Simulation summary

Crystal & Case & Functional & Remark & Result \\
\hline
clean wurtzite ZnO(10-10) & O atom (in C4H10AlO; bonded to C and Al, and to Zn of the surface) of the adsorbed product of the step AlMe2(OiPr) → AlMe(OiPr)* + Me*, surface concentration Γ = 0.75 nm⁻² & PBEsol ΔSCF on r²SCAN+rVV10 geometries & not checked against measurements; the product may have lower forms & core-level O 1s binding-energy shift (relative to O bonded to C and Al in gaseous AlMe2(OiPr)) 0.03 eV \\
amorphous In-Zn oxide (In:Zn = 1:1) & O atom (of a hydroxyl; neighbours Zn at 1.98 Å (which has 4 O), In at 2.15 Å (5 O), Zn at 2.20 Å (4 O); H at 1.004 Å; 1.0 Å from the defect) at interstitial H (charge +1; as a hydroxyl; nearest metals Zn at 2.5 Å, Zn at 2.5 Å, In at 2.6 Å, Zn at 2.9 Å and Zn at 2.9 Å) & HSE06 ΔSCF on r²SCAN geometries & a learned potential made the glass; without the cell's charged background, about 0.2 eV higher per unit of positive charge & core-level O 1s binding-energy shift (relative to its element's mean in the defect-free film) 1.98 eV \\
m-HfO2 & Hf vacancy next to a Li interstitial, charge -1, atom: O with 1 O at 1.49 Å, 1 Li at 2.09 Å and 1 Hf at 2.15 Å, 2.1 Å from the defect & PBEsol ΔSCF on r²SCAN geometries & such values missed their lab check & core-level O 1s binding-energy shift (relative to the same site in the perfect crystal) 1.48 eV; core-level O 1s binding-energy shift (relative to the mean over O's sites in the perfect crystal) 1.24 eV \\
amorphous Ga-Zn-O with Ga:Zn = 5:1 & hydroxyl's O at an O vacancy holding two H (charge +2) & HSE06 ΔSCF on r²SCAN geometries & a learned potential made the glass; without the cell's charged background, about 0.2 eV higher per unit of positive charge & core-level O 1s binding-energy shift (relative to its element's mean in the defect-free film, mean over 8 sites) 1.51 eV; core-level O 1s binding-energy shift (relative to its element's mean in the defect-free film, lowest of 8 sites) 0.94 eV; core-level O 1s binding-energy shift (relative to its element's mean in the defect-free film, highest of 8 sites) 2.14 eV \\
a-In–Ga–Zn–O with cation ratio In:Ga:Zn = 3:2:1 & O atom (of a hydroxyl; neighbours Ga at 1.93 Å (which has 4 O), In at 2.33 Å (6 O), In at 2.60 Å (6 O); H at 0.973 Å; 0.97 Å from the defect) at interstitial H (charge +1; as a hydroxyl; nearest metals Ga at 2.4 Å, Zn at 2.7 Å, In at 2.7 Å, Ga at 2.8 Å and In at 3.2 Å) & HSE06 ΔSCF on r²SCAN geometries & a learned potential made the glass; without the cell's charged background, about 0.2 eV higher per unit of positive charge & core-level O 1s binding-energy shift (relative to its element's mean in the defect-free film) 2.22 eV \\
a-In–Ga–Zn–O with cation ratio In:Ga:Zn = 3:1:1 & O atom (of a hydroxyl; neighbours In at 2.17 Å (which has 5 O), In at 2.37 Å (6 O), In at 2.55 Å (6 O); H at 0.993 Å; 0.99 Å from the defect) at interstitial H (charge +1; as a hydroxyl; nearest metals In at 2.4 Å, Zn at 2.6 Å, In at 2.6 Å, In at 2.9 Å and Ga at 3.0 Å) & LAK ΔSCF on r²SCAN geometries & a learned potential made the glass; without the cell's charged background, about 0.2 eV higher per unit of positive charge & core-level O 1s binding-energy shift (relative to its element's mean in the defect-free film) 1.41 eV \\
amorphous In-Zn oxide (In:Zn = 1:3) & O atom (neighbours Zn at 1.95 Å (which has 4 O), Zn at 2.14 Å (5 O), In at 2.24 Å (5 O), In at 2.27 Å (6 O)), defect-free, quenched sample 6 & r²SCAN ΔSCF & not checked against measurements; a learned potential made the glass & core-level O 1s binding-energy shift (relative to its element's mean in the defect-free film) -0.02 eV \\
bare GaN (10-10) substrate & O atom (bonded to N and Ga of the surface) of adsorbed atomic O, surface concentration Γ = 1.01 nm⁻² & PBEsol ΔSCF on r²SCAN+rVV10 geometries & not checked against measurements & core-level O 1s binding-energy shift (relative to O bonded to 2 H in gaseous H2O) -4.24 eV \\
amorphous In-Zn oxide (In:Zn = 2:1) & O atom (neighbours Zn at 2.02 Å (which has 4 O), In at 2.15 Å (6 O), Zn at 2.16 Å (4 O), In at 2.26 Å (6 O); 3.03 Å from the defect) at interstitial H (charge -1; as H on metal; nearest metals Zn at 1.6 Å, Zn at 2.2 Å, Zn at 2.7 Å, In at 2.8 Å and Zn at 3.0 Å) & r²SCAN ΔSCF & not checked against measurements; a learned potential made the glass; usually not the lowest form at this charge; includes a lasting rearrangement of the glass; without the cell's charged background, about 0.2 eV higher per unit of positive charge & core-level O 1s binding-energy shift (relative to its element's mean in the defect-free film) -0.27 eV \\
HfO2 on (001) silicon & O atom (bonded to 1 Si at 1.64 Å and 1 Hf at 2.07 Å with an angle of 136°; 4.1 Å from the defect's centre; 0.9 Å into the amorphous HfO2 from the interface) at a Si dangling bond (backed by two Si and one O) with added OH (charge 0; 0.4 Å into the amorphous HfO2 from the interface) in a stack & r²SCAN ΔSCF on HSE06 geometries & atoms' shifts narrowly missed their lab check; one small model of the interface & core-level O 1s binding-energy shift (relative to the same atom without the defect) -0.38 eV \\
SiO2 on (110) silicon & O atom (bonded to 1 Si at 1.60 Å and 1 Sb at 1.94 Å with an angle of 149°; bonded to the added Sb; 1.9 Å into the amorphous SiO2 from the interface) at a Si dangling bond (backed by two O and one Si) with Sb in place of the Si (charge 0; 1.7 Å into the amorphous SiO2 from the interface) in a stack & r²SCAN ΔSCF on HSE06 geometries & atoms' shifts narrowly missed their lab check; one small model of the interface & core-level O 1s binding-energy shift (relative to the same atom without the defect) -0.96 eV \\
TiN(001)/amorphous ZrO2/TiN(001) with an excess of 5.2 O atoms nm⁻² & O atom (bonded to 3 Zr at 2.14 to 2.18 Å; 2.4 Å from the defect's centre; 3.9 Å into the amorphous ZrO2 from the electrode's outer plane) at an O vacancy (1.9 Å into the amorphous ZrO2 from the electrode's outer plane) in a stack & PBEsol ΔSCF on r²SCAN geometries & atoms' shifts narrowly missed their lab check; one small model of the interface; a lower structure may be missing; the shift's zero is unsure by a few tenths of an eV & core-level O 1s binding-energy shift (relative to the mean line 3 to 5.5 Å from the metal in the amorphous ZrO2 without the defect) 0.00 eV; initial-state part of the O 1s shift (relative to the mean line 3 to 5.5 Å from the metal in the amorphous ZrO2 without the defect) 0.12 eV; final-state (screening) part of the O 1s shift (relative to the mean line 3 to 5.5 Å from the metal in the amorphous ZrO2 without the defect) -0.12 eV \\
H-terminated Ge(100)-(2×1) (one H per dimer atom) & O atom (in HO3; bonded to 2 O) of reacted O3 (turned into HO3 (with H from the slab, on Ge)), surface concentration Γ = 0.78 nm⁻² & HSE06 ΔSCF on r²SCAN+rVV10 geometries & not checked against measurements; other products may be lower; less sure, as electrons probably drifted into a level that the hole pulls down & core-level O 1s binding-energy shift (relative to O bonded to 2 O in gaseous O3) -8.71 eV \\
amorphous Ga-Zn-O with Ga:Zn = 1:5 & O atom (neighbours Zn at 1.89 Å (which has 4 O), Zn at 1.89 Å (4 O), Zn at 1.94 Å (4 O); 2.55 Å from the defect) at interstitial H (charge -1; as H on metal; nearest metals Zn at 1.6 Å, Zn at 1.7 Å, Zn at 2.4 Å, Zn at 2.4 Å and Zn at 3.0 Å) & r²SCAN ΔSCF & not checked against measurements; a learned potential made the glass; usually not the lowest form at this charge; without the cell's charged background, about 0.2 eV higher per unit of positive charge & core-level O 1s binding-energy shift (relative to its element's mean in the defect-free film) -1.03 eV \\
α-cristobalite SiO2(101) with 4.9 Q³ silanols/nm² & O atom (in C9H17N2O3Zr; bonded to 2 O) of the adsorbed product of the step O-Zr(C5H5)(NMe2)2* + O3 → O-Zr(NMe2)2(C5H5O3)* (earlier: ZrCp(NMe2)3 binds at O-H and loses NMe2 as HNMe2), surface concentration Γ = 0.61 nm⁻² & PBEsol ΔSCF on r²SCAN+rVV10 geometries & not checked against measurements; the product may have lower forms; less sure, as electrons probably drifted into a level that the hole pulls down & core-level O 1s binding-energy shift (relative to O bonded to 2 O in gaseous O3) -7.18 eV \\
amorphous In-Ga-Zn oxide (In:Ga:Zn = 2:3:1) & O atom (neighbours Ga at 1.82 Å (which has 4 O), Ga at 1.85 Å (5 O), In at 2.22 Å (6 O)), defect-free, quenched sample 3 & r²SCAN ΔSCF & not checked against measurements; a learned potential made the glass & core-level O 1s binding-energy shift (relative to its element's mean in the defect-free film) -0.25 eV \\